Calculated properties

[HSE06 hybrid DFT] AGSe (AgGaSe2) [#12]: computed band-gap energy = 0.0 eV [experiment: AgGaSe2 (I-42d): band gap 1.8 eV]
[HSE06 hybrid DFT] Mg8LaAg4 [#139], neutral La vacancy defect, supercell size: 52 atoms, reference: pure elements (remark: doubtful: it includes the strain energy of another functional's geometry): E_form = 2.4 eV
[SOGGA] BaSr3Zn2 [C2/m], neutral H interstitial, 36-atom cell: mean density of states in a window of roughly ±0.4 eV centred on E_F = 1.170 states/eV per atom
[GGA-PBEsol] Cd2Zn3S2Te3 [#160], neutral interstitial Zn, supercell size: 30 atoms, reference: pure elements: E_form = 1.1 eV
[HSE06+D3(BJ)] VS2N3Br2 [P-1], neutral S-on-N antisite (site 2 of 3), 32-atom cell, from the pure elements (remark: doubtful: it includes the strain energy of another functional's geometry): E_form = -0.6 eV
[r2SCAN meta-GGA] AlN [F-43m], Co substituting for Al, 1 in 27: cell spin magnetic moment = 4 μB, maximum spin magnetic moment on a single atom = 2.718 μB
[r2SCAN meta-GGA] Fr2ZnSe2 [#72], Al at the Zn position, 1-in-6 replacement: computed largest eigenvalue gap in the neighborhood of the Fermi level = 2.135 eV, computed energy gap between occupied and unoccupied states = 0.000 eV
[r2SCAN meta-GGA] BaPb2S3 [#164], P at the S position (next to 3 Ba and 3 Pb), x_P = 8.33% (remark: doubtful: the moment doesn't fit the electron count, so bands are partly filled on this k-mesh): cell spin magnetic moment = 0.667 μB, maximum spin magnetic moment on a single atom = 0.169 μB
[r2SCAN meta-GGA] Ba2Sr4Bi3O2(100) slab [#139], 7.6 Å thick layer (remark: doubtful: it includes the strain energy of another functional's geometry): specific surface energy = 0.7 J/m^2
[HISS] Hf4ZrCo5(101) slab [#123], 9.2 Å thick layer (remark: doubtful: it includes the strain energy of another functional's geometry): specific surface energy = 2.8 J/m^2
[optB88-vdW] aluminum tetraoxycarbide (Al4CO4) [#36], Pb at the Al position (site 3 of 3), x_Pb = 3.12%: cell spin magnetic moment = 1 μB, maximum spin magnetic moment on a single atom = 0.257 μB
[SevenNet-l3i5 (machine-learned potential)] SrMnNiAs2 [#119]: incompressibility = 50 GPa
[r2SCAN+rVV10] Zr2NiSi3 [#69], neutral Zr vacancy defect (next to 2 Ni and 10 Si), 24 atoms/cell: mean density of states in a window of roughly ±0.4 eV centred on E_F = 0.352 states/eV per atom
[GGA-PBEsol] Ag2GeSSe2 [Cmc21]: incompressibility = 54 GPa
[r2SCAN+D3(BJ)-ATM] In3AlAs2Sb2(11-20) slab [#156], 10.9 Å thick layer (remark: doubtful: it includes the strain energy of another functional's geometry): specific surface energy = 0.4 J/m^2
[HISS] NaCuC2(110) slab [#123], 15.8 Å thick layer (remark: doubtful: it includes the strain energy of another functional's geometry): specific surface energy = 0.2 J/m^2
[r2SCAN+D3(BJ)] La2SeF2Cl2 [#166], 2D slab, thickness 1 layer: electron affinity χ = 3.9 eV
[GGA-PBEsol] AlBP2(100) slab [#31], 15.5 Å thick layer: electron affinity χ = 4.0 eV
[WC] BaYPt2P2 [#164]: computed band-gap energy = 0.0 eV
[GGA-PBEsol] Sr2HgGe [Fm-3m], (110) surface, 5.5 Å film: computed band-gap energy = 0.0 eV
[HSE06 hybrid DFT] Co2Pt2NiAl, (110) film, about 8 Å thick (remark: doubtful): vacuum work function = 4.7 eV
[GGA-PBEsol] Hf2PdP2 [#194]: incompressibility = 172 GPa
[rev-vdW-DF2] Pt2TeSCl4 [#1]: incompressibility = 24 GPa
[GGA-PBEsol] chalcopyrite lithium aluminum telluride, Co at the Al position, 1-in-10 replacement (remark: doubtful: the moment doesn't fit the electron count, so bands are partly filled on this k-mesh): cell spin magnetic moment = 3.748 μB, maximum spin magnetic moment on a single atom = 2.182 μB